Calculated properties

* reactant-complex minimum on the gas-phase potential energy surface for the oxidative addition Mo(C6H6)(CO)2 + CH3OH → MoH(C6H6)(CH3O)(CO)2, singlet state: PW6B95-D3(BJ)//ωB97X-D3(BJ) (remark: not checked against measurements) H_rel (298 K, separated reactants as zero) -82.1 kJ mol⁻¹
* amorphous In-Ga-Zn oxide (In:Ga:Zn = 2:1:1), O atom (of a hydroxyl; neighbours In at 2.08 Å (which has 6 O), In at 2.29 Å (6 O), In at 2.51 Å (7 O); H at 0.982 Å; 0.98 Å from the defect) at interstitial H (charge +1; as a hydroxyl; nearest metals Zn at 2.5 Å, In at 2.5 Å, Ga at 2.7 Å, In at 2.7 Å and In at 2.9 Å): r²SCAN (remark: not checked against measurements; a learned potential made the glass; includes a lasting rearrangement of the glass; without the cell's charged background, about 0.2 eV higher per unit of positive charge; with the core hole its sign may differ) O 1s BE shift (initial state only) vs. mean O BE of the defect-free film 0.12 eV, O 1s binding energy shift in the initial-state approximation, relative to the same atom without the defect 1.03 eV
* Ga-doped ZnTe (F-43m, 6.25% of Zn sites substituted, 1.1×10²¹ cm⁻³), periodic dopant array, charge state q = 0, cell fixed to the undoped r2SCAN+rVV10 lattice, no SOC: TASK on r²SCAN geometries (remark: not checked against measurements) valence-band shift ΔEv relative to the undoped crystal, aligned at the host cores -0.016 eV, remaining spectral weight at the top of the valence band 99 %, Ga character of the VBM 0.5 %, minority-spin VBM minus majority-spin VBM 0.027 eV
* (0001)-oriented α-Al2O3 with its surface hydroxylated to 15.3 bridging OH per nm², surface O atom (bonded to H and 2 Al, and to Cu of the adsorbate; donating 2 H bonds to O; level with the adsorbate-free surface's top heavy atom) beside the adsorbed product of the step O-H* + [Cu(iPr-amd)]2 → O-Cu2(iPr-amd)* + HiPr-amd (iPr-amd = N,N'-diisopropylacetamidinato), surface coverage 0.73 nm⁻²: HSE06 ΔSCF on r²SCAN+rVV10 geometries (remark: its lab check passed, but had no case like this; the product may have lower forms) binding energy Eb of the oxygen 1s level with respect to the vacuum level of the surface without adsorbates (calibrated to one measured line) 535.96 eV, O 1s relative binding energy (substrate line set to zero) 1.80 eV
* second transition state in the aqueous cleavage of the Zr-N bond of ZrF3-NH2 (a cluster model of the oxidised surface of a nitride of Zr) by HF with H3O⁺, 3 further explicit waters, etchant at 1 mol/L, its parts already together, a path on which the metal first binds the new group; at this point: Zr-N breaks and H transfer: ωB97M-V/SMD//B3LYP-D4 Wiberg bond order between the central Zr and the leaving N 0.10, intrinsic atomic orbital (IAO) charge on the Zr center 1.90 e, partial charge on the leaving nitrogen from intrinsic atomic orbital analysis -0.84 e
* reaction MoHCp(CO)3* → MoCp(CO)3* + H* on Mo(110) precovered with 11.4 O per nm², A = 1.75 nm²: rev-vdW-DF2 (remark: this method missed its lab check on clean surfaces' barriers; a bond is so stretched that an adsorbate may be little more than its pieces; it may split as it lands; the layer has a lower arrangement that the search missed) barrier height from the adsorbed reactant to the transition state 0.64 eV
* tungsten (110) surface, bare before adsorption, with 4.7 × 10¹⁴ I atoms/cm² adsorbed, removal of one surface atom as WI4(g), cell area 0.85 nm²: rev-vdW-DF2//r²SCAN+rVV10 (remark: not checked against measurements; an upper bound) minimum removal energy over the sites sampled, any ligands coming from the surface 11.59 eV
* AlOs (Pm-3m), vacancy-mediated migration of lanthanum, begun from La on an Os site and an Os vacancy, lowest pair configuration with La relocated to an Al site: r²SCAN (remark: not checked against measurements; the host rearranges differently round the pair and the lone vacancy) vacancy–solute binding energy, positive for attraction 0.57 eV
* monoclinic O2Zr (P2_1/c), niobium-for-zirconium substitution adjacent to a carbon-for-oxygen substitution, charge -2, spin 1/2, on the O site with 4 Zr at a mean 2.21 Å, about C1 symmetry, nucleus: Zr with 6 O at 2.08 to 2.30 Å and 1 C at 2.15 Å, 3.3 Å from the atom with the most spin: PBEsol on HSE06 geometries (remark: hardly checked against measurements for such a metal; the isotropic part lacks core polarization) b(⁹¹Zr) (axial hf coupling, A∥ = a + 2b) 0.37 MHz
* clean Pt(111), ordered monolayer of the phosphonic acid C11H25O4P (R-PO(OH)2 → RPO3H* + ½ H2, R = 11-hydroxyundecyl), 4.28 molecules/nm², 2 per cell: r²SCAN+rVV10 on rev-vdW-DF2 geometries (remark: not checked against measurements) per-molecule reaction energy ΔEr (from the uncoated surface and gaseous reactant, ΔEr < 0 favorable) -1.96 eV, substrate workfunction (WF) before SAM deposition 5.84 eV
* Si vacancy with 3 N in place of 3 C beside it near the interface of SiO2 on the polar faces of 4H-SiC, 3.2 Å deep in 4H-SiC, interface 1, Si-face (0001) 4H-SiC/SiO2: HISS (remark: one site in one model; the same calculation in HSE06 missed its lab check) 0/-1 CTL referenced to the 4H-SiC VBM 1.90 eV
* rhombohedral LaAlO3 (R-3c), Ca on La's site next to a vacancy of O, in its lowest form at each charge: HSE06 (remark: not checked against measurements) donor level (+1/0) above Ev 3.81 eV